{"compound": "15R-zinc sulfide", "space_group": "R3m", "method": "r²SCAN", "remark": "signs depend on the cell's orientation", "NLO coefficient d33 [pm/V]": 11.3, "NLO coefficient d31 [pm/V]": -4.57, "NLO coefficient d22 [pm/V]": 1.59}